Calculated properties

Task: estimate the rev-vdW-DF2 result for C in a subsurface interstitial site below the Si-terminated (021) surface of C49-TiSi₂ (axes a < c < b, 1.2 C atoms/nm², most stable site up to 2.37 Å deep) (remark: the real surface would probably be partly covered by its own adatoms).
Answer: frequency ν of the softest of the three localized C modes with the host held fixed 385 cm-1, middle of the three vibrational frequencies of C (host atoms fixed) 679 cm-1 and highest of the three vibrational frequencies of C (host atoms fixed) 682 cm-1